First-principles data

## hexagonal Zr2Pt2GaAl (space group P-6m2, no. 187), strained +4.5% in shear between [1-100] and [0001]
DFT-PBEsol results
D(E) averaged from about 0.2 eV below to about 0.2 eV above EF: 0.540 states/eV per atom
energy difference ΔE with respect to the unstrained lattice: 4.158 meV atom⁻¹
shear stress component: 1.903 GPa

## rhombohedral Ti4Ir2Co (space group R-3m, no. 166)
TM results
D(E) averaged from about 0.2 eV below to about 0.2 eV above EF: 0.767 states/eV per atom
electron spin polarization in an energy window around EF: 32.08 %
max. atomic spin moment ms: 1.081 μ_B